DFT results

Crystal & Space group & Case & Method & Result \\
\hline
Sb$_2$O$_3$F$_3$ & R32 & - & G₀W₀@r2SCAN & G0W0 band narrowing at the Fermi level (r2SCAN starting point) -3 %; occupied band width W$_{occ}$ (G0W0 starting from r²SCAN) 2.21 eV; G0W0 quasiparticle weight at the Fermi level (r2SCAN starting point) 0.61 \\
BiF$_3$ (bismuth trifluoride) & R$\bar{3}$c & - & G0W0 with spin-orbit coupling & calculated energy gap 3.83 eV \\
Au$_5$ZnSi & P4/mmm & - & DFT (r2SCAN) & signed spin polarisation of the current (majority +, minority −) 0.00 %; ħω_p (minimum over directions) 7.33 eV; max. eigenvalue of the ω$_p$ tensor 7.40 eV; ρλ 10.3 10⁻¹⁶ Ω m²; minimum ρλ over the transport axes 10.1 10⁻¹⁶ Ω m²; resistivity scaling figure of merit ρ$_0$ × λ (worst axis) 10.6 10⁻¹⁶ Ω m² \\
InGa$_3$O$_6$ & Cm & - & DFT (r2SCAN) & compression modulus 100 GPa \\
WReRu & Cmcm & - & DFT (r2SCAN) & magnetization M 0.00 μ_B/atom \\
CuInGaPSe2 & Imm2 & temperature: 300 & Boltzmann equation in PET-MAD, on a structure that the potential relaxed and DFT didn't & average phonon thermal conductivity at room temperature from Boltzmann transport with an ML potential 7.84 W m-1 K-1; phonon thermal conductivity in the direction of highest conductivity at room temperature from Boltzmann transport calculations with an ML potential 8.81 W m-1 K-1; κ$_L$ along the lowest-κ direction at room temperature (MLIP, BTE) 5.92 W m-1 K-1; max/min LTC anisotropy at room temperature (MLIP-BTE) 1.49; isotopically pure mean κ$_L$ at room temperature (MLIP, BTE) 7.93 W m-1 K-1; mean relative phonon linewidth at room temperature (BTE, machine-learning potential) 2.04 % \\
BaIr$_2$BeB & I4mm & - & DFT (r2SCAN) & formation energy per atom -0.56 eV atom⁻¹ \\
TlCu3S2 & P21/c & - & strained cells' levels (r2SCAN, without spin-orbit coupling) & hole deformation potential 1.4 eV \\